TaIr3Si2 (P4/mmm) by MACE-MPA-0 (machine-learned potential) -> elastic constant C44 67.41 GPa, Poisson's ratio (Hill average) 0.373, longitudinal speed of sound in a polycrystal 5.189 km/s, transverse speed of sound in a polycrystal 2.335 km/s, elastic Debye temperature 325.3 K
cubic Cu₃SbS₄ (P-43m), Mg_Cu defect, 1 out of 12 by vdW-DF2 -> density of states within about 0.4 eV of the Fermi level 0.295 states/eV per atom